DFT results

PBE0-D3(BJ)/SMD//B3LYP-D4 predicts that the aqueous cleavage of the Si-C bond of SiF3-CH2SiH3 (a cluster model of SiC or SiCO) by water (helped by ethylenediamine) (with 3 extra explicit water molecules and 1 M etchant, via an associative route) (remark: this method missed its lab check) has a complexation free energy at 25 °C (reactant complex minus separated reactants) of 27.2 kJ/mol, a ΔG at 25 °C from the separated reactants to the first transition state (Si–O bond formation with hydrogen transfer) of 34.0 kJ/mol, a Gibbs free energy at 25 °C of adduct intermediate Int1 referenced to the infinitely separated reactants of -26.6 kJ/mol, a relative Gibbs energy of TS2 (Si-O formation and H transfer, 25 °C, separated reactants = 0) of 21.2 kJ/mol, a G(INT2, adduct) − G(separated reactants) at 25 °C of 11.4 kJ/mol and a relative free energy of the third TS with respect to the separated reactants, Si-C scission and H transfer at 25 °C of 106.7 kJ/mol. r²SCAN on HSE06 geometries predicts that V_N–Sc_Ga in wurtzite gallium nitride [P63mc] (q = -1, S = 1, approx. Cs point group) (remark: the ground state is unsure) has a sum of Ga atomic spin populations of 0.92 electrons, a sum of N atomic spin populations of 0.62 electrons and a sum of Sc atomic spin populations of 0.46 electrons.